amorphous SiO2 with 4.1 OH per nm², tetrakis(dimethylamido)hafnium adsorbed on a full inhibitor layer of butyltrihydroxysilane (bound by Si(nBu)(OH)3 + H* → SiC4H11O2* + H2O; 2.8 per nm²), less one molecule per cell,, 1.45 nm² cell by r2SCAN+rVV10 (remark: a better pose may have been missed; one patch of a glass that a learned potential made; the slab has a lower form) => d(N_mol···Si_inh), shortest 1.95 angstrom, d(Hf_mol···O_inh), shortest 2.22 angstrom, vertical position of the precursor's Hf atom relative to the topmost non-hydrogen atom of the unperturbed layer, positive above 0.0 angstrom, q_Bader of the adsorbed molecule 0.01 e